Computed values

Crystal, Symmetry, Case, Theory, Remark, Result
monoclinic Li₃AlGa₂O₆, C2/m, -, PBEsol, -, hole mass (harmonic mean over directions) 1.615 m_e; shear modulus (Hill average) 88.41 GPa; Young's modulus (Hill average) 218.6 GPa; highest zone-centre vibration of the computed cell 603.2 cm⁻¹; energy of mixing from LiAlO2 and LiGaO2 in the R-3m structure 7.138 meV/atom; Poisson's ratio (Hill average) 0.236
Nb2SbO7F, Cmmm, -, r2SCAN, -, hole mass (harmonic mean over directions) 2.205 m_e
monoclinic Ag₂In₂GeO₆, C2/m, -, PBEsol, -, hole mass (harmonic mean over directions) 1.676 m_e; shear modulus (Hill average) 30.09 GPa; Young's modulus (Hill average) 81.37 GPa; Poisson's ratio (Hill average) 0.352; longitudinal speed of sound in a polycrystal 4.555 km/s; transverse speed of sound in a polycrystal 2.175 km/s
LuInI6, C2, -, LDA, -, hole mass (harmonic mean over directions) 1.099 m_e
CdPbHg2Zn2S6, P1, -, PBEsol, -, hole mass (harmonic mean over directions) 0.510 m_e; energy of mixing from CdHgZnS3 and PbHgZnS3 in the C2 structure 7.133 meV/atom
triclinic Cd₄As₅P₃, P1, -, GLLB-SC, doubtful, hole mass (harmonic mean over directions) 0.641 m_e
Ir2BiAsS2, P21, -, PBEsol, -, hole mass (harmonic mean over directions) 0.430 m_e; shear modulus (Hill average) 92.13 GPa; Young's modulus (Hill average) 232.3 GPa; highest zone-centre vibration of the computed cell 384.3 cm⁻¹; energy of mixing from IrBiS and IrAsS in the P213 structure 64.06 meV/atom; Poisson's ratio (Hill average) 0.261
monoclinic Sn₂InSbTe₅, P2₁, -, rev-vdW-DF2, "doubtful: the k-points may have missed a band edge, or a crossing of bands", hole mass (harmonic mean over directions) 0.442 m_e
tetragonal LiCdHgGaTe₄, I4̄, -, HSE06, -, hole mass (harmonic mean over directions) 0.273 m_e; energy of mixing from LiHg2GaTe4 and LiCd2GaTe4 in the I-42m structure 0.700 meV/atom
La2LuScO6, P3m1, -, r2SCAN, doubtful, hole mass (harmonic mean over directions) 2.336 m_e
WSTe, Pm, "sheet, 2 layers", rVV10, doubtful, hole mass (harmonic mean over directions) 1.809 m_e
monoclinic SrCaMg₄O₆, C2, -, r2SCAN, -, hole mass (harmonic mean over directions) 1.020 m_e; energy of mixing from SrCa5O6 and SrMg5O6 in the C2/m structure 44.80 meV/atom